Calculated properties

Cs5RbCl2Br4 in C2/m
functional: GGA-PBEsol
CBM effective mass: 0.38 m0

NbNi3Si4 in R3
functional: GGA-PBEsol
E_f: -0.43 eV per atom

Li3Ga in Fm-3m, at 3 GPa
functional: HSE
remark: without LO-TO splitting
highest-frequency Γ mode without LO–TO splitting: 422 cm^-1

In2TaAsO8 in Cmmm
functional: HSE
computed E_gap: 2.87 eV

CuZnIn in F-43m, on the lattice of PtZnIn
functional: r²SCAN
mean nearest-neighbor separation: 2.673 angstrom
average nearest-neighbor distance at the 8-coordinate Cu site: 2.673 angstrom

Mg2Al2Se3Te2 in P-3m1
functional: PBEsol+D3(BJ)
remark: without LO-TO splitting
highest-frequency Γ mode without LO–TO splitting: 475 cm^-1

Hf4PdAg in Cmmm
functional: r²SCAN
min. optical phonon freq. at Γ (imag. as negative): 46.44 cm^-1

Ta5Ni2 in I4/mmm, on the lattice of Ta5Pd2
functional: r2SCAN+rVV10
computed E_gap: 0.00 eV

BaAu3 in R-3m
functional: GGA-PBEsol
compression modulus: 61 GPa

NbRuSi in P4/nmm
functional: GGA-PBEsol
compression modulus: 218 GPa

GaAl3N2As2 in Cm
functional: LDA
density of electronic states g(E) within roughly 0.2 eV on either side of the Fermi level: 0.047 states/eV per atom

Ra2LuBiO6 in Fm-3m
functional: r²SCAN
V/N: 16.0 Å^3/atom